## potassium lanthanum titanium oxide KLaTi2O6 [I-42m], (001) biaxial strain, ε = +3%
GGA-PBEsol results
a-axis lattice constant: 5.627 Å
unit-cell edge length c: 7.688 Å
D_calc: 5.045 g/cm^3
average nearest-neighbor distance: 2.091 Å
shortest La–X distance (X in the first shell): 2.528 Å
maximum distance from La to its first-shell neighbors: 3.008 Å

## CsRbO [F-43m], -1.5% biaxial strain in the (001) plane
r2SCAN meta-GGA results
average volume per atom: 27.6 Å³/atom

## BiSc3Se2Te4 [R3m]
optB88-vdW results
remark: doubtful: it includes the strain energy of another functional's geometry
heat of formation: -1.15 eV per atom

## Pt-Rh-Cu compound PtRhCu2 [C2/m]
RPBE results
electronic DOS in a window of about ±0.2 eV centered on the Fermi energy: 0.948 states/eV per atom
mean Fermi velocity ⟨v_F⟩: 3.852 10⁵ m/s

## hexagonal CdSe
WC results
theoretical E_g (direct): 0.516 eV
measured: band gap 1.7 eV (300 K)

## zirconium molybdenum sulfide ZrMoS4 [P-6m2]
DFT-LDA results
average volume per atom: 18.7 Å³/atom

## hafnium titanium vanadium oxide HfTi2VO8 [Cmmm], (010) biaxial strain, ε = -0.8%
DFT-LDA results
maximum distance from V to its first-shell neighbors: 1.954 Å
perpendicular strain ε_⊥ along the (010) normal: 0.277 %

## Cu-Ni-Sn compound CuNiSn2 [P-3m1]
PBE+rVV10L results
remark: doubtful: it includes the strain energy of another functional's geometry
heat of formation: -0.18 eV per atom

## W3MoO12 [P4mm]
PET-MAD-S 1.6 (machine-learned potential) results
frequency of the lowest Γ-point optical mode (negative values denote imaginary frequencies): -169.8 cm⁻¹

## aluminum gallium phosphide Al5GaP6 [P31m], (0001) biaxial strain, ε = +1.6%
PET-MAD-S 1.6 (machine-learned potential) results
average volume per atom: 21.1 Å³/atom

## C [Fd-3m], +1% (111) biaxial strain, out-of-plane dimension fixed
non-SCC DFTB (tight binding) results
frequency of the lowest Γ-point optical mode (negative values denote imaginary frequencies): 1309 cm⁻¹

## hafnium titanium nitride Hf3TiN4 [R-3m]
GGA-PBE results
electronic DOS in a window of about ±0.2 eV centered on the Fermi energy: 0.311 states/eV per atom

## HfTa3O8 [Pmmm], -1.5% uniaxial strain along [010]
GGA-PBEsol results
a-axis lattice constant: 3.007 Å
b lattice parameter: 6.792 Å
unit-cell edge length c: 6.941 Å
D_calc: 9.948 g/cm^3
average nearest-neighbor distance: 2.014 Å
shortest O–X distance (X in the first shell): 1.986 Å

## K2ClF [P4/mmm]
DFT-LDA results
heat of formation: -2.40 eV per atom

## sodium tantalum niobium oxide Na3TaNb2O9 [Amm2]
r2SCAN meta-GGA results
heat of formation: -2.72 eV per atom

## B2 N1 P1 [R3m], (0001) biaxial strain, ε = -0.8%
DFT-LDA results
average volume per atom: 8.4 Å³/atom